First-principles data

IrCo2Ni, (11-20) film, about 8 Å thick; HSE (remark: doubtful: the run may have ended in a false, metastable or unconverged electronic or spin state); total magnetic moment per atom: 1.38 Bohr magnetons per atom